Computed values

We ran HSE06 on a neutral Na monovacancy in ordered K0.5Na0.5TaO3 (Amm2) (calculated in a cell of 40 atoms) and found that its calculated width of the largest electronic gap close to EF is 3.618 eV and its calculated HOMO-LUMO energy gap ΔEHL is 0.000 eV.